Calculated properties

[PET-OMat-S (machine-learned potential)] YPd5Ge2 [Immm]: shear modulus (Hill average) = 42.83 GPa, Young's modulus (Hill average) = 115.9 GPa, Poisson's ratio (Hill average) = 0.353, longitudinal speed of sound in a polycrystal = 4.542 km/s, transverse speed of sound in a polycrystal = 2.167 km/s, elastic Debye temperature = 279.8 K
[SevenNet-0+D3(BJ) (machine-learned potential)] LaLu2TaO7 [Cmcm], +1.5% biaxial strain in the (001) plane: energy relative to the unstrained cell = 5.242 meV/atom, mean in-plane stress, positive in tension = 4.168 GPa
[hybrid DFT (HSE06)] MoTi2Se3Te3 [P3m1] (remark: doubtful: it includes the strain energy of another functional's geometry): formation energy = -0.81 eV per atom
[PET-OMAD-S (machine-learned potential)] In5AlP5Bi [P3m1]: bulk modulus = 59 GPa
[DFT (PBEsol)] HfFeNi6 [P4/mmm], +1% uniaxial strain along [001]: magnetic moment = 0.59 μB per atom
[TASK] MnFe5PtCo [Amm2]: density of states within about 0.2 eV of the Fermi level = 0.481 states/eV per atom, spin polarisation near the Fermi level = -49.88 %, largest spin moment on one atom = 3.589 μB
[DFT (r2SCAN)] Ti3RuPt2Si3 [P3m1]: volume = 16.9 Å³ per atom
[DFT (r2SCAN)] GeSi8C [R3m], on the lattice of SnSi8C: mean distance to the nearest neighbour = 2.256 Å, mean distance from the Ge site to its 4 nearest neighbours = 2.389 Å
[DFT (r2SCAN)] CrPd2Zn6 [C2/m] (remark: doubtful: it includes the strain energy of another functional's geometry): formation energy = -0.23 eV per atom
[DFT (r2SCAN)] HgIn4P4Se [R3m], on the lattice of HgIn4P4S: hole mass (harmonic mean over directions) = 0.186 m_e
[PET-OMat-S (machine-learned potential)] Fe2Pt [P-3m1]: volume = 13.5 Å³ per atom
[DFT (PBEsol)] Li3NbS3Se [R3m] (remark: doubtful): hole mass (harmonic mean over directions) = 2.023 m_e
[SevenNet-0+D3(BJ) (machine-learned potential)] KSbI4 [C2/m]: shear modulus (Hill average) = 5.51 GPa, Young's modulus (Hill average) = 14.41 GPa, Poisson's ratio (Hill average) = 0.308
[HSE06+D3(BJ)] Sr4PdCuZn2 [P-6m2]: density of states within about 0.2 eV of the Fermi level = 0.657 states/eV per atom
[EAM (force field)] Pd3Ag2 [P4/mmm], +2% biaxial strain in the (001) plane: energy relative to the unstrained cell = 4.030 meV/atom, mean in-plane stress, positive in tension = 1.933 GPa
[optB88-vdW] Cs3RbO2 [P-4m2] (remark: doubtful): hole mass (harmonic mean over directions) = 2.434 m_e
[HISS] Hg2BeTe3 [P-3m1]: calculated band gap = 0.00 eV
[CHGNet 0.3.0+D3(BJ) (machine-learned potential)] HoSCl [Pmmn]: shear modulus (Hill average) = 10.00 GPa, Young's modulus (Hill average) = 26.06 GPa, Poisson's ratio (Hill average) = 0.303
[LAK] Sr3ZnTaNbO9 [P3m1]: calculated smallest direct gap = 4.059 eV
[hybrid DFT (HSE06)] RbBrCl2 [R-3m], -2% biaxial strain in the (0001) plane: strain normal to the (0001) plane = 0.814 %
[DFT (PBEsol)] Lu4ZrAg5 [P4/mmm]: density of states within about 0.2 eV of the Fermi level = 0.775 states/eV per atom, shear modulus (Hill average) = 30.65 GPa, Young's modulus (Hill average) = 82.53 GPa, elastic constant C11 = 112.2 GPa, elastic constant C12 = 78.85 GPa, elastic constant C13 = 77.65 GPa
[DFT (PBEsol)] FeNi9Zn2 [P4/mmm], -3% biaxial strain in the (001) plane: density of states within about 0.4 eV of the Fermi level = 1.062 states/eV per atom, spin polarisation near the Fermi level = -28.84 %, largest spin moment on one atom = 2.590 μB, energy relative to the unstrained cell = 16.34 meV/atom, mean in-plane stress, positive in tension = -8.732 GPa
[EAM (force field)] PtNi4Al5 [P4/m] (remark: doubtful: it relaxed to a cell whose proportions differ from the given one's by over 8%): volume = 13.7 Å³ per atom
[DFT (r2SCAN)] Sn4PbZnSe6 [C2/m]: formation energy = -0.45 eV per atom
[hybrid DFT (HSE06)] Ga7N2P2As3 [Cm]: calculated smallest direct gap = 1.041 eV, hole mass (harmonic mean over directions) = 0.187 m_e
[DFT (PBEsol)] AuAlS2 [I-42d]: formation energy = -0.61 eV per atom
[PET-MAD-S 1.6+D3(BJ) (machine-learned potential)] Cs2NaSbBr6 [Fm-3m]: bulk modulus = 18 GPa
[GW (G0W0@PBEsol)] InGaSSe [Pmn21], +2% biaxial strain in the (001) plane, other dimensions held: calculated smallest direct gap = 2.193 eV
[DFT (LDA)] rhombohedral Bi2Se3 [R-3m], +3% uniaxial strain along [1-100], other dimensions held: calculated band gap = 0.26 eV; vs experimental value: unstrained Bi2Se3 (tetradymite, R-3m): band gap = 0.27 eV (298 K)
[DFT (PBEsol)] Ta2In2C [R-3m]: elastic constant C33 = 286.1 GPa, elastic constant C44 = 63.67 GPa, Poisson's ratio (Hill average) = 0.273, longitudinal speed of sound in a polycrystal = 4.588 km/s, transverse speed of sound in a polycrystal = 2.563 km/s, elastic Debye temperature = 329.4 K
[r2SCAN+D3(BJ)] C2H5N3O3 [Cc], at 4 GPa (remark: doubtful): electron effective mass = 2.30 electron masses
[LDA+SOC] Sn2TiSe5Te [P3m1]: calculated band gap = 0.00 eV